1. Sr<sub>2</sub>PbNbO<sub>6</sub> [P4/mmm]: MACE-MPA-0 (machine-learned potential) bulk modulus 114 GPa
2. rock-salt VC [Fm-3m]: GGA-PBEsol bulk modulus 329 GPa